Calculations on a C atom (bonded to 3 H and C; one of 2 alike) of intact adsorbed ZnEt2 on a-InGaZnO4 (6.9 OH/nm²) (areal coverage of 0.43 per square nanometer) with r2SCAN on r2SCAN+rVV10 geometries (remark: one small patch, and a learned potential made the glass; the surface is metastable, as it has a lower form) yield a Bader charge of C (ground state) of 0.00 e, a Bader charge of C (with the core hole, counting its charge) of -1.12 e and an adsorbate's gain of Bader electrons with the core hole (which overstates the charge transfer) of 0.10.

With DFT (r2SCAN), we obtain for a Zn atom (neighbours O at 2.08, 2.09, 2.10 and 2.20 Å; H at 1.70 Å; nearest metal Zn at 2.82 Å; 1.7 Å from the defect) at interstitial H (charge -1; as H on metal; nearest metals Zn at 1.7 Å, Zn at 1.8 Å, Zn at 2.8 Å, Zn at 3.1 Å and In at 3.5 Å) in a-In-Zn-O (cation ratio In:Zn = 1:1) (remark: not checked against measurements; a learned potential made the glass; usually not the lowest form at this charge; without the cell's charged background, about 0.2 eV higher per unit of positive charge; with the core hole its sign may differ) an initial-state Zn 1s binding-energy shift (relative to its element's mean in the defect-free film) of 0.07 eV and an initial-state Zn 1s binding-energy shift (relative to the same atom without the defect) of -0.37 eV.

Calculations on an O atom (bonded to 4 In; 3.30 Å from the defect) at interstitial H (charge -1; as a hydroxyl; nearest metals Ga at 2.4 Å, In at 2.7 Å, In at 2.7 Å, In at 2.9 Å and In at 3.1 Å) in amorphous In-Ga-Zn oxide (In:Ga:Zn = 4:1:1) with LAK on r2SCAN geometries (remark: such values missed their lab check; a learned potential made the glass; metals trap two of the electrons, and in HSE06 such forms are almost never as stable as charge +1; includes a lasting rearrangement of the glass) yield a quadrupole coupling C_Q of ¹⁷O of -1.69 MHz.

Calculations on a surface Al atom (bonded to 5 O, and to O of the adsorbate; 0.2 Å below the adsorbate-free surface's top heavy atom; Al-O 1.78 to 2.03 Å, Al-adsorbate O 1.81 Å) beside reacted acetylacetone (enol) (split into C5H7O2 (on Al) and H (on O)) on clean α-Al2O3(1-102) (areal coverage of 0.82 per square nanometer) with PBEsol ΔSCF on r2SCAN+rVV10 geometries (remark: its calibration, in a metal, may not carry over; other products may be lower) yield a core-level Al 2p3/2 binding energy (from the vacuum level of the adsorbate-free surface, calibrated to one measured line) of 79.26 eV.